A nearest-neighbor Ge(Zr)–v(O) pair in monoclinic ZrO2 (charge +1, spin 1/2, on the O site with 3 Zr at a mean 2.09 Å, about C1 symmetry, nucleus: Ge with 4 O at 1.82 to 2.09 Å, part of the defect and with the most spin) was studied in r2SCAN on HSE06 geometries (remark: this charge is never the stable one; the isotropic part lacks core polarization), where its ⁷³Ge Fermi contact hyperfine interaction equals -850 MHz and its ⁷³Ge dipolar hyperfine constant T (A∥ = a_iso + 2T) equals -13.8 MHz. Within r2SCAN on HSE06 geometries, a nearest-neighbor Fe(Ga)–Ge(Ga) pair in beta-Ga2O3 (charge 0, spin 2, on the Ga site with 4 O at a mean 1.84 Å and the Ga site with 6 O at a mean 2.00 Å, about C1 symmetry, nucleus: Ge with 4 O at 1.73 to 1.78 Å, part of the defect, 3.32 Å from the atom with the most spin) (remark: the isotropic part lacks core polarization) is found to have a ⁷³Ge Fermi contact hyperfine interaction of -1.12 MHz and a ⁷³Ge dipolar hyperfine constant T (A∥ = a_iso + 2T) of 0.07 MHz. Vanadium at an interstitial site in diamond-cubic Ge (at the measured lattice, charge +1, spin 2, about Td symmetry, nucleus: Ge with 4 Ge at 2.45 to 2.51 Å and 1 V at 2.85 Å, 2.85 Å from the atom with the most spin, mean of 6 alike) was studied in r2SCAN on HSE06 geometries (remark: a mean over unlike nuclei or directions; the isotropic part lacks core polarization), where its ⁷³Ge Fermi contact hyperfine interaction equals -0.27 MHz and its ⁷³Ge dipolar hyperfine constant T (A∥ = a_iso + 2T) equals -0.98 MHz. A nearest-neighbor Al(Ge)–F(O) pair in alpha-quartz GeO2 (No. 152) (charge -1, spin 1/2, about C1 symmetry, nucleus: Ge with 3 O at 1.79 Å, with the most spin) was studied in DD-PBE0 on HSE06 geometries (remark: this charge is never the stable one; the isotropic part lacks core polarization), where its ⁷³Ge Fermi contact hyperfine interaction equals -889 MHz and its ⁷³Ge dipolar hyperfine constant T (A∥ = a_iso + 2T) equals -18.1 MHz. Se(Si) in zincblende Si0.5Ge0.5 (an ordered alloy, charge +1, spin 1/2, about Td symmetry, nucleus: Ge with 4 Si at 2.40 Å, 7.69 Å from the atom with the most spin, mean of 12 alike) was studied in PBEsol on HSE06 geometries (remark: the isotropic part lacks core polarization), where its ⁷³Ge Fermi contact hyperfine interaction equals -1.70 MHz and its ⁷³Ge dipolar hyperfine constant T (A∥ = a_iso + 2T) equals -0.10 MHz. A nearest-neighbor Cl(O)–Ge(Al) pair in alpha-Al2O3 (No. 167) (charge -1, spin 1/2, about C1 symmetry, nucleus: Ge with 3 O at 2.01 to 2.10 Å and 1 Cl at 2.65 Å, part of the defect and with the most spin) was studied in PBEsol on HSE06 geometries (remark: the isotropic part lacks core polarization), where its ⁷³Ge Fermi contact hyperfine interaction equals -9.11 MHz and its ⁷³Ge dipolar hyperfine constant T (A∥ = a_iso + 2T) equals -40.3 MHz. Ge on Y's site next to interstitial H in cubic Y2O3 (Ia-3) (charge -1, spin 1/2, on the Y site with 6 O at a mean 2.28 Å, about C1 symmetry, nucleus: Ge with 2 O at 1.92 to 1.93 Å, part of the defect and with the most spin) was studied in hybrid DFT (HSE06) (remark: this charge is never the stable one; the isotropic part lacks core polarization), where its ⁷³Ge Fermi contact hyperfine interaction equals 40.2 MHz and its ⁷³Ge dipolar hyperfine constant T (A∥ = a_iso + 2T) equals -30.6 MHz.